DFT results

Crystal	Case	Theory	Remark	Result
SiMe3(NHSiMe3) adsorbed on bare wurtzite ZnO(10-10)	coverage 0.54 per nm², intact	r²SCAN+rVV10	at best metastable, as a reacted form is lower in r2SCAN+rVV10	Q_Bader(adsorbate), net 0.16 e; vacuum-level change caused by the adsorbate -0.84 eV
SiH2CH3/CH2CHCH2-covered δ-Ni2Si(100) (b < a < c, Ni-terminated, 2.9 CH2CHCH2/nm²)	supercell area of 1.05 nm²	rev-vdW-DF2	the layer rearranges into a higher form than its reference, and a lower one may exist	adsorbate net charge from Bader charge analysis 0.12 e; change in surface work function after adsorption -0.08 eV; harmonic ν_max of the adsorbate 3055 1/cm
H2O adsorbed on the (211) face of rhodium already covered with 1.7 cyclopentadienyl ligands per square nanometer	supercell area of 1.78 nm²	rev-vdW-DF2	the search may have missed a lower arrangement of the layer	adsorbate net charge from Bader charge analysis 0.01 e; change in surface work function after adsorption 0.01 eV; harmonic ν_max of the adsorbate 3511 1/cm
N2O adsorbed on Mo(110) with a precoverage of 1.7 C6H6 nm⁻²	supercell area of 1.75 nm²	rev-vdW-DF2	an adsorbed state may be short-lived; it may split as it lands	adsorbate net charge from Bader charge analysis -1.73 e; change in surface work function after adsorption 0.16 eV; harmonic ν_max of the adsorbate 1094 1/cm
CH3O on Si-terminated NbSi2(10-12) with 15.6 preadsorbed Si atoms per nm²	supercell area of 1.53 nm²	rev-vdW-DF2	the surface itself rearranges; the layer rearranges into a lower form than its reference; an adsorbed state may be short-lived; the layer has a lower arrangement that the search missed; the layer is metastable	adsorbate net charge from Bader charge analysis -0.80 e; change in surface work function after adsorption -0.28 eV; harmonic ν_max of the adsorbate 3024 1/cm
SiH2I on the Si-terminated (110) surface of Mo3Si precovered with 5.9 I/nm²	supercell area of 1.35 nm²	rev-vdW-DF2	-	adsorbate net charge from Bader charge analysis -0.16 e; change in surface work function after adsorption 0.17 eV; harmonic ν_max of the adsorbate 2156 1/cm
BCl3 on β-Si3N4(0001) with 6.0 Si-H and 6.0 NH per nm²	molecularly adsorbed at 0.67 per nm²	r²SCAN+rVV10	-	Q_Bader(adsorbate), net -0.08 e; vacuum-level change caused by the adsorbate 1.03 eV
I* on Ru(0001) precovered with 1.3 PhEt/nm²	1.59 nm² cell, PhEt: ethylbenzene	rev-vdW-DF2	-	adsorbate net charge from Bader charge analysis -0.20 e; change in surface work function after adsorption -0.09 eV; harmonic ν_max of the adsorbate 123 1/cm
Zr(CH3C(CH2)CH3)Br3 adsorbed on Al-terminated D023-ZrAl3(110)	-	rev-vdW-DF2	-	adsorbate net charge from Bader charge analysis -2.03 e; change in work function due to adsorption of one adsorbate per 1.47 nm² 0.04 eV; harmonic ν_max of the adsorbate 2996 1/cm
Si2Cl6 adsorbed on hydroxylated bixbyite In2O3(111), with 3.4 bridging OH per nm²	coverage 0.56 per nm², intact	r²SCAN+rVV10	at best metastable, as a reacted form is lower in r2SCAN+rVV10; a bond of the surface opens	Q_Bader(adsorbate), net 0.07 e; vacuum-level change caused by the adsorbate 1.03 eV
SiHCl3 on the Si-terminated PtSi(011) surface (axes b < a < c) with a precoverage of 6.3 Cl per nm²	supercell area of 1.58 nm²	rev-vdW-DF2	-	adsorbate net charge from Bader charge analysis 0.00 e; change in surface work function after adsorption 0.17 eV; harmonic ν_max of the adsorbate 2235 1/cm
CH3NC(CH3)O(ads) on Co(0001)	-	rev-vdW-DF2	-	adsorbate net charge from Bader charge analysis -0.55 e; change in work function due to adsorption of one adsorbate per 0.85 nm² -1.25 eV; harmonic ν_max of the adsorbate 3067 1/cm
SiH3 on the Si-terminated (111) surface of CoSi2 precovered with 9.9 Cl/nm²	supercell area of 1.12 nm²	rev-vdW-DF2	the surface itself rearranges; the layer rearranges into a lower form than its reference; an adsorbed state may be short-lived; the layer has a lower arrangement that the search missed; may include a further rebuilding of the surface	adsorbate net charge from Bader charge analysis 0.22 e; change in surface work function after adsorption -0.08 eV; harmonic ν_max of the adsorbate 2209 1/cm
Hf(cyclo[CCHCHCHCH])(NH)Cl adsorbed on Hf/N-terminated HfN(100)	-	rev-vdW-DF2	-	adsorbate net charge from Bader charge analysis -1.03 e; change in work function due to adsorption of one adsorbate per 1.03 nm² 0.37 eV; harmonic ν_max of the adsorbate 3431 1/cm
O3 adsorbed on the clean GaSb(110) surface	molecularly adsorbed at 0.63 per nm²	r²SCAN+rVV10	at best metastable, as a reacted form is lower in r2SCAN+rVV10; a bond of the surface opens	Q_Bader(adsorbate), net -1.52 e; vacuum-level change caused by the adsorbate -0.03 eV
adsorbed pyridine on the bare Ag(111) surface	molecularly adsorbed at 0.87 per nm²	r²SCAN+rVV10	-	Q_Bader(adsorbate), net 0.05 e; Φ(with adsorbate) − Φ(without adsorbate) -1.20 eV
NiCl adsorbed on Al-terminated Ni2Al3(10-11)	-	rev-vdW-DF2	-	adsorbate net charge from Bader charge analysis -2.25 e; change in work function due to adsorption of one adsorbate per 1.21 nm² 0.32 eV; harmonic ν_max of the adsorbate 284 1/cm
SiCl4 on the Si-terminated (10-12) surface of TaSi2 precovered with 17.7 Ta/nm²	supercell area of 1.53 nm²	rev-vdW-DF2	the surface itself rearranges; an adsorbed state may be short-lived; it may split as it lands; the layer has a lower arrangement that the search missed	adsorbate net charge from Bader charge analysis -0.33 e; change in surface work function after adsorption -0.35 eV; harmonic ν_max of the adsorbate 571 1/cm
Ru(chd)(CO)3 adsorbed on Al-terminated RuAl(100) precovered with 16.1 H per nm²	1.61 nm² cell, chd: 1,3-cyclohexadiene	rev-vdW-DF2	-	adsorbate net charge from Bader charge analysis -1.67 e; change in surface work function after adsorption -0.70 eV; harmonic ν_max of the adsorbate 3104 1/cm
CH2CHCH on Si-terminated NiSi2(111) with 15.6 preadsorbed Si atoms per nm²	supercell area of 1.15 nm²	rev-vdW-DF2	the surface itself rearranges; the layer rearranges into a lower form than its reference	adsorbate net charge from Bader charge analysis -1.26 e; change in surface work function after adsorption -0.56 eV; harmonic ν_max of the adsorbate 3043 1/cm
AlH(CH3) adsorbed on Al-terminated γ-TiAl(110) precovered with 17.5 F per nm²	1.37 nm² cell	rev-vdW-DF2	the surface itself rearranges; the layer rearranges into a lower form than its reference; the search may have missed a lower arrangement of the layer; may include a further rebuilding of the surface	adsorbate net charge from Bader charge analysis 0.93 e; change in surface work function after adsorption -0.09 eV; harmonic ν_max of the adsorbate 3015 1/cm
SiMe3(NMe2) adsorbed on bare α-Al2O3(1-102)	coverage 0.82 per nm², intact	r²SCAN+rVV10	-	Q_Bader(adsorbate), net -0.02 e; vacuum-level change caused by the adsorbate -0.86 eV
HBr adsorbed on As-S dimer-terminated GaAs(100)-(2×2)	molecularly adsorbed at 0.78 per nm²	r²SCAN+rVV10	-	Q_Bader(adsorbate), net -0.06 e; vacuum-level change caused by the adsorbate 0.08 eV
ethanol/Re(0001) adsorption system with a clean substrate surface	molecularly adsorbed at 0.95 per nm²	r²SCAN+rVV10	-	Q_Bader(adsorbate), net 0.00 e; Φ(with adsorbate) − Φ(without adsorbate) -0.92 eV